DFT results

formula, case, method, remark, shortest Cl-Y bond length between adsorbate and surface [angstrom], shortest Si-O bond length between adsorbate and surface [angstrom], largest change in d(Si–Cl) from the free to the adsorbed molecule [angstrom]
SiCl₄ adsorbed on fluorinated bixbyite Y₂O₃(111) with 3.1 bridging F per nm², "adsorbed as the whole molecule, 0.52 per square nanometre", r2SCAN+rVV10, "at best metastable, as a reacted form is lower in r2SCAN+rVV10", 2.87, 1.64, 0.281